Cu$_{4}$Co$_{3}$IrTe$_{8}$ [R$\bar{3}$m]
functional: GGA-PBEsol
elastic stiffness c33: 220.0 GPa
elastic stiffness c44: 5.40 GPa
Hill-averaged Poisson ratio: 0.395